With LDA (VWN), we obtain for InMn$_2$Rh$_3$ [P4/mmm, tetragonal] (ε_[001] = -1.6%, uniaxial) a net magnetic moment μ of 1.36 Bohr magnetons per atom.
Calculations on InSb$_3$Te$_6$ [R-3m, rhombohedral] (R-3m ordered phase, 0% dissimilar pairs) with r2SCAN+D3(BJ) yield an E$_f$ of -0.20 eV atom⁻¹.